Crystal  System  Functional  Remark  Result
Al(dmap) adsorbed on Al/Ni-terminated NiAl(110)  dmap: 1-dimethylamino-2-propoxide  rev-vdW-DF2  -  nearest-neighbour Al_ads–Ni_surf distance 2.38 Å; minimum Al-Al bond length between adsorbate and surface 2.86 Å; longest intra-adsorbate C-C bond length 1.53 Å; d(Al–O) in the adsorbate 1.75 Å; d(C–O) in the adsorbate 1.41 Å; d(Al–N) in the adsorbate 2.12 Å
C on O's site in a stack of monoclinic ZrO2(010) between TiN(001) electrodes  3.1 Å from the electrode's outer plane at interface 1, in the monoclinic ZrO2, at a site bonded to 1 Ti + 2 Zr, 9.2×10¹³ per cm²  HSE  one site in one model; the defect moves or rebonds away from this site; includes a wider rearrangement of the stack; not checked against measurements  formation energy at the electrode Fermi level, referenced to graphite and molecular O2 5.90 eV
orthorhombic rhodium silicide  -  PBEsol + Boltzmann transport  the same calculation in r2SCAN missed its lab check  a-axis phonon-limited resistivity at 373 K 335 μΩ·cm; ρph along the b axis at 373 K 37.7 μΩ·cm; ρc(373 K), phonon-limited 85.9 μΩ·cm; orientationally averaged phonon-limited resistivity at 373 K 72.9 μΩ·cm
Nb4 cluster on Cu(111)  lowest-lying isomer found, unreacted with the support  GGA-PBEsol  the same calculation in r2SCAN+rVV10 missed its lab check  energy per atom to break the cluster up completely into isolated adatoms on the surface 2.15 eV; energy to remove one atom from the cluster as an isolated adatom 2.93 eV; formation energy per atom with respect to bulk metal 1.60 eV; energy cost of dividing into two surface-bound clusters with 2 and 2 atoms 2.52 eV